Within r2SCAN, tetragonal Sc-Zr-Ag compound Sc₂Zr₂Ag(110) surface in I4/mmm, no. 139 (4.5 Å film) is found to have a specific surface energy of 1.25 J m-2.